Relaxed structures from a DFT study of these cases:
- Nb in place of one Rh atom in the top plane of the Rh(111) surface
- Nb in place of one Rh atom 2.2 Å below the Rh(111) surface
- Nb in place of one Rh atom 4.3 Å below the Rh(111) surface

They can include metastable forms, forms that only their symmetry keeps from distorting, and reference structures, such as a clean host or a free molecule. Many lattices were held, and may come from another functional. Learned potentials proposed many of the starting structures, and made any amorphous part.

A slab (1 Nb and 53 Rh atoms), relaxed in rev-vdW-DF2 with the first 18 atoms held:
54
Lattice="8.0755 0 0 -4.0377 6.9936 0 0 0 24.5" pbc="T T F"
Rh 1.346 0.777 5.5
Rh 4.038 0.777 5.5
Rh 6.73 0.777 5.5
Rh 0 3.108 5.5
Rh 2.692 3.108 5.5
Rh 5.384 3.108 5.5
Rh -1.346 5.439 5.5
Rh 1.346 5.439 5.5
Rh 4.038 5.439 5.5
Rh 0 0 7.698
Rh 2.692 0 7.698
Rh 5.384 0 7.698
Rh -1.346 2.331 7.698
Rh 1.346 2.331 7.698
Rh 4.038 2.331 7.698
Rh -2.692 4.662 7.698
Rh 0 4.662 7.698
Rh 2.692 4.662 7.698
Rh 0.005 1.555 9.876
Rh 2.687 1.555 9.876
Rh 5.384 1.554 9.863
Rh -1.343 3.889 9.876
Rh 1.346 3.885 9.874
Rh 4.035 3.889 9.876
Rh -2.692 6.217 9.884
Rh -0.002 6.212 9.876
Rh 2.694 6.212 9.876
Rh 1.346 0.779 12.094
Rh 4.047 0.783 12.059
Rh 6.72 0.783 12.059
Rh -0.003 3.106 12.094
Rh 2.695 3.106 12.094
Rh 5.384 3.097 12.059
Rh -1.344 5.438 12.094
Rh 1.346 5.444 12.094
Rh 4.036 5.438 12.094
Rh 5.384 0.013 14.257
Rh 1.346 2.329 14.29
Rh 4.049 2.325 14.257
Rh 6.719 2.325 14.257
Rh -2.692 4.675 14.299
Rh -0.002 4.664 14.29
Rh 2.694 4.664 14.29
Rh -4.027 6.987 14.299
Rh -1.357 6.987 14.299
Rh 0.012 1.551 16.447
Rh 2.68 1.551 16.447
Rh 5.384 1.554 16.417
Rh -1.343 3.897 16.447
Rh 1.346 3.885 16.443
Rh 4.035 3.897 16.447
Nb -2.692 6.217 16.446
Rh -0.008 6.208 16.447
Rh 2.7 6.208 16.447

A slab (1 Nb and 53 Rh atoms), relaxed in rev-vdW-DF2 with the first 18 atoms held:
54
Lattice="8.0755 0 0 -4.0377 6.9936 0 0 0 24.5" pbc="T T F"
Rh 1.346 0.777 5.5
Rh 4.038 0.777 5.5
Rh 6.73 0.777 5.5
Rh 0 3.108 5.5
Rh 2.692 3.108 5.5
Rh 5.384 3.108 5.5
Rh -1.346 5.439 5.5
Rh 1.346 5.439 5.5
Rh 4.038 5.439 5.5
Rh 0 0 7.698
Rh 2.692 0 7.698
Rh 5.384 0 7.698
Rh -1.346 2.331 7.698
Rh 1.346 2.331 7.698
Rh 4.038 2.331 7.698
Rh -2.692 4.662 7.698
Rh 0 4.662 7.698
Rh 2.692 4.662 7.698
Rh 0 1.555 9.882
Rh 2.693 1.554 9.879
Rh 5.382 1.554 9.879
Rh -1.338 3.89 9.866
Rh 1.338 3.89 9.866
Rh 4.038 3.883 9.879
Rh -2.69 6.215 9.882
Rh 0 6.206 9.866
Rh 2.69 6.215 9.882
Rh 1.35 0.778 12.095
Rh 4.038 0.779 12.082
Rh 6.726 0.778 12.095
Rh 0 3.109 12.099
Rh 2.694 3.107 12.082
Rh 5.382 3.107 12.082
Rh -1.344 5.438 12.099
Rh 1.344 5.438 12.099
Rh 4.038 5.435 12.095
Rh 0 0 14.271
Rh 2.705 0.02 14.278
Rh 5.371 0.02 14.278
Rh 1.371 2.332 14.278
Rh 6.706 2.332 14.278
Rh 2.704 4.641 14.278
Rh 5.373 4.641 14.278
Rh 0 4.662 14.286
Nb 4.038 2.331 14.359
Rh -0.001 1.544 16.419
Rh -1.352 3.882 16.436
Rh 1.351 3.882 16.436
Rh -2.701 6.221 16.419
Rh -0.001 6.222 16.436
Rh 2.699 6.221 16.419
Rh 2.695 1.556 16.48
Rh 5.381 1.556 16.48
Rh 4.037 3.881 16.48

A slab (1 Nb and 53 Rh atoms), relaxed in rev-vdW-DF2 with the first 18 atoms held:
54
Lattice="8.0755 0 0 -4.0377 6.9936 0 0 0 24.5" pbc="T T F"
Rh 1.346 0.777 5.5
Rh 4.038 0.777 5.5
Rh 6.73 0.777 5.5
Rh 0 3.108 5.5
Rh 2.692 3.108 5.5
Rh 5.384 3.108 5.5
Rh -1.346 5.439 5.5
Rh 1.346 5.439 5.5
Rh 4.038 5.439 5.5
Rh 0 0 7.698
Rh 2.692 0 7.698
Rh 5.384 0 7.698
Rh -1.346 2.331 7.698
Rh 1.346 2.331 7.698
Rh 4.038 2.331 7.698
Rh -2.692 4.662 7.698
Rh 0 4.662 7.698
Rh 2.692 4.662 7.698
Rh -0.004 1.552 9.887
Rh 2.692 1.557 9.889
Rh 5.388 1.552 9.887
Rh -1.346 3.887 9.881
Rh 1.348 3.884 9.889
Rh 4.035 3.884 9.889
Rh -2.691 6.216 9.881
Rh -0.001 6.216 9.881
Rh 2.692 6.222 9.887
Rh 1.356 0.762 12.106
Rh 4.028 0.762 12.106
Rh 6.729 0.777 12.103
Rh -0.008 3.124 12.106
Rh 2.692 3.108 12.105
Rh 5.392 3.124 12.106
Nb -1.346 5.439 12.105
Rh 1.328 5.438 12.106
Rh 4.055 5.438 12.106
Rh 0.001 -0.001 14.284
Rh 5.382 -0.001 14.284
Rh -1.346 2.332 14.284
Rh 1.352 2.335 14.295
Rh 4.031 2.335 14.295
Rh -2.689 4.664 14.312
Rh -0.004 4.664 14.312
Rh 2.692 4.655 14.295
Rh -1.346 6.99 14.312
Rh 0.005 1.557 16.441
Rh 5.379 1.557 16.441
Rh 2.692 6.211 16.441
Rh 2.692 1.577 16.492
Rh -1.346 3.881 16.461
Rh 1.366 3.874 16.492
Rh 4.017 3.874 16.492
Rh -2.695 6.219 16.461
Rh 0.003 6.218 16.461
